r²SCAN+rVV10 gives a surface N atom (bonded to 2 Si, and to O of the adsorbate; 3.4 Å below the adsorbate-free surface's top heavy atom) beside reacted O2 (split into O (on N) and O (on Si)) on amorphous Si2N2O surface with NH2, OH and NH densities of 1.7, 3.4 and 3.4 nm⁻², respectively (θ = 0.85 nm⁻²) (remark: one small patch, and a learned potential made the glass; the surface is metastable, as it has a lower form; other products may be lower) a d_min(N–Si) of 1.80 Å, a distance from N to its farthest bonded Si neighbor of 1.81 Å and a length of the N-O bond to the adsorbed species of 1.32 Å.
r²SCAN+rVV10 gives a surface N atom (bonded to 3 Si; 0.4 Å below the adsorbate-free surface's top heavy atom) beside reacted CHF3 (split into CHF (on N) and 2 × F (on Si)) on adsorbate-free β-Si3N4(0001) (θ = 0.67 nm⁻²) (remark: the surface is metastable, as it has a lower form; other products may be lower) a d_min(N–Si) of 1.69 Å and a distance from N to its farthest bonded Si neighbor of 1.94 Å.